Compound & Space group & System & Method & Remark & Surface energy σ [J m⁻²] \\
\hline
Sc2O & I41/amd & (101) surface, 11.9 Å film & r²SCAN & - & 1.7 \\
monoclinic intermetallic Ag$_{5}$Cu$_{3}$ (100) & C2/m & 9.0 Å thick film & LDA & doubtful: it includes the strain energy of another functional's geometry & 1.8 \\